We ran HSE06 band edges on the r2SCAN+rVV10 line-up on a shorted capacitor of tetragonal (P4mm) PbTiO3 (001) on SrO-ended SrRuO3(001) and under Pt(001) (17 cation planes terminated by TiO2, cubic perovskite SrRuO3 and fcc Pt electrodes strained to the film, abrupt, single domain, P pointing away from the top electrode) (remark: this method missed its lab check; carriers spilled into the film in r2SCAN+rVV10, so barriers and fields reflect a pinned band edge, not the interface) and found that its electron Schottky barrier height with polarization pointing away from the interface is 1.15 eV, its Φn (P pointing toward the interface) is 0.09 eV, its Φp (P pointing away from the interface) is 1.73 eV and its hole Schottky barrier height with polarization pointing toward the interface is 2.80 eV.